First-principles data

According to HSE06+BSE, CsRb2PO4 (I-42m) has a binding energy E_bind of the lowest momentum-direct exciton of 0.989 eV and a refractive index at 589 nm including excitonic effects of 1.661.
At the r²SCAN level, Ni10SeS7 (P1) shows a density of states within about 0.4 eV of the Fermi energy of 0.517 states/eV per atom.
At the r2SCAN+rVV10 level, Bi2TeO6 (Cmce) (at 9 GPa) shows a reflectivity at 589 nm of 17.05 %, an index of refraction n for 589 nm light of 2.407, an Im(ñ) at 589 nm of 0.000, an index of refraction n for 193 nm light of 2.535 and an Im(ñ) at 193 nm of 1.455.
At the r2SCAN+D3(BJ) level, Ti2Se3Te (P-6m2) shows a cell volume per atom of 23.2 A^3/atom.